Simulation summary

## ilmenite-type ZnGeO<sub>3</sub>, +1.5% shear strain between [0001] and [1-100]
PBEsol results
remark: doubtful
orientationally averaged effective hole mass (harmonic average): 2.071 m_e

## HfPt<sub>2</sub>Se<sub>3</sub>Te<sub>3</sub> [P31m, trigonal]
rev-vdW-DF2 results
orientationally averaged effective hole mass (harmonic average): 0.740 m_e

## Sr4AsBr5 [C2/m, No. 12]
GLLB-SC results
orientationally averaged effective hole mass (harmonic average): 0.991 m_e

## 2H-CuGaO2 [P63/mmc], +2% uniaxial strain along [0001], other dimensions held
PBEsol+D3(BJ) results
remark: doubtful
orientationally averaged effective hole mass (harmonic average): 4.263 m_e

## Ag<sub>4</sub>Ge<sub>2</sub>S<sub>4</sub>TeSe [Cm, monoclinic], -2% biaxial strain in the (001) plane
AM05 results
orientationally averaged effective hole mass (harmonic average): 0.763 m_e

## La<sub>2</sub>PbI<sub>2</sub> [R-3m, rhombohedral]
r²SCAN+rVV10 results
orientationally averaged effective hole mass (harmonic average): 0.627 m_e

## Ca<sub>3</sub>Al<sub>3</sub>Si<sub>2</sub>NbO<sub>14</sub> [P321, trigonal]
PBEsol results
remark: doubtful
orientationally averaged effective hole mass (harmonic average): 2.961 m_e

## Na3ReO4 [Imm2]
r2SCAN results
orientationally averaged effective hole mass (harmonic average): 1.817 m_e

## K3AsP2 [C2/c], +0.8% uniaxial strain along [100]
optPBE-vdW results
remark: doubtful
orientationally averaged effective hole mass (harmonic average): 2.720 m_e

## GaBiTa<sub>2</sub>O<sub>8</sub> [Cm, monoclinic]
r2SCAN results
orientationally averaged effective hole mass (harmonic average): 1.422 m_e

## AlGaO3 [C2/c], -1.6% biaxial strain in the (001) plane
r2SCAN results
orientationally averaged effective hole mass (harmonic average): 1.964 m_e
E<sub>strained</sub> − E<sub>unstrained</sub>: 6.131 meV atom⁻¹
avg. in-plane stress (+ = tension): -6.153 GPa

## beta-tridymite SiO<sub>2</sub>, +3.6% shear strain between [1-100] and [0001]
r2SCAN results
remark: doubtful
orientationally averaged effective hole mass (harmonic average): 1.472 m_e

## BaPbHf<sub>2</sub>O<sub>6</sub> [Fm-3m, cubic]
PBEsol results
remark: doubtful
orientationally averaged effective hole mass (harmonic average): 1.463 m_e

## Y<sub>4</sub>Li<sub>4</sub>Se<sub>3</sub>STe<sub>4</sub> [Pm, monoclinic]
r²SCAN+SOC results
orientationally averaged effective hole mass (harmonic average): 0.507 m_e

## KTlIn<sub>2</sub>Cl<sub>4</sub> [P2/m, monoclinic]
PBEsol results
remark: doubtful
orientationally averaged effective hole mass (harmonic average): 0.351 m_e

## MgBe<sub>4</sub>SSe<sub>4</sub> [R3m, rhombohedral], +2% biaxial strain in the (10-10) plane
EV93 results
orientationally averaged effective hole mass (harmonic average): 0.659 m_e